Compound & Space group & System & Method & Calculated energy band gap [eV] & experimental value \\
\hline
α-cristobalite SiO2 & P41212 & - & DFT-PBE & 5.62 & SiO2 (amorphous, fused silica): band gap = 9.0 eV (298 K) \\
orthorhombic NaTaO3 & Pnma & (001) surface, 5.5 Å film & hybrid DFT (HSE06) & 5.01 & bulk NaTaO3 (orthorhombic perovskite, Pnma): band gap = 4.0 eV \\
Bi$_3$Sb$_3$SeS$_2$Te$_6$ & - & 2D form & DFT (LDA) & 0.80 & - \\
YScIn2N4 & R-3m & (11-20) surface, 6.7 Å film & DFT-PBEsol & 0.28 & - \\
ordered ZrSTe$_{0.375}$Se$_{0.625}$ & - & 2D form & hybrid DFT (HSE06) & 0.69 & - \\
NiAl2 & - & (001) film, about 12 Å thick ({001} on the underlying tetragonal axes), with Sn for the outermost Al & DFT-PBEsol & 0.00 & - \\
antifluorite Mg2Sn & Fm-3m & (111) surface, 15.6 Å film & DFT (r2SCAN) & 0.52 & bulk Mg2Sn (antifluorite, Fm-3m): band gap = 0.21 eV (298 K) \\
ordered In$_{0.5}$Al$_{0.5}$Sb & I$\bar{4}$2d, #122 & - & DFT (r2SCAN) & 1.09 & - \\